GGA-PBEsol gives a neutral Rh-on-P antisite defect in antifluorite Rh2P (24-atom cell, Rh-rich) an E_f of 2.9 eV.

PET-OMAD-S (machine-learned potential) predicts that a neutral Si-on-Al antisite defect in Al1 La1 Si1 in I41md, #109 (30-atom cell, from the pure elements) has an E_f of -0.2 eV.

DFT-LDA predicts that a neutral Ir interstitial in Al3 Cu1 Ir1 Mo3 in P3m1, #156 (32-atom cell, from the pure elements) (remark: doubtful: it includes the strain energy of another functional's geometry) has an E_f of -2.4 eV.

GGA-PBEsol gives a neutral vacant O site in Ba2 O6 Ti1 Zr1 in Fm-3m, #225 (40-atom cell, from the pure elements) an E_f of 5.9 eV.

GGA-PBE predicts that a neutral vacant Cu site in delafossite LaCuO2 (32-atom cell, from the pure elements) has an E_f of 1.4 eV.

GGA-PBEsol gives a neutral vacant O site (site 1 of 2) in Ba1 Ca1 O8 W2 in I-4, #82 (24-atom cell, from the pure elements) an E_f of 5.5 eV.

r²SCAN+D3(BJ) predicts that a neutral Si vacancy (site 4 of 7) in SnSi7C8 in Pm (32-atom cell, from the pure elements) (remark: doubtful: it includes the strain energy of another functional's geometry) has an E_f of 7.2 eV.

r²SCAN+SOC predicts that a neutral vacant In site (site 2 of 2) in Ga1 In2 Sb3 in P3m1, #156 (24-atom cell, from the pure elements) (remark: doubtful: it includes the strain energy of another functional's geometry) has an E_f of 2.6 eV.

GGA-PBE predicts that a neutral S-on-Cu antisite defect in Cu1 Li5 O2 S1 in P4/mmm, #123 (36-atom cell, from the pure elements) has an E_f of 1.5 eV.

DFT-LDA gives a neutral vacant O site in Al2 C1 O1 in P-6m2, #187 (32-atom cell, from the pure elements) (remark: doubtful: it includes the strain energy of another functional's geometry) an E_f of 6.0 eV.

PET-MAD-S 1.6 (machine-learned potential) gives a neutral S vacancy in TiMoSSe3 in P3m1 (24-atom cell, from the pure elements) (remark: doubtful: it includes the strain energy of another functional's geometry) an E_f of 3.4 eV.

PET-OMAD-S (machine-learned potential) predicts that a neutral Ti vacancy in Ti2CO in R-3m (28-atom cell, from the pure elements) has an E_f of 3.7 eV.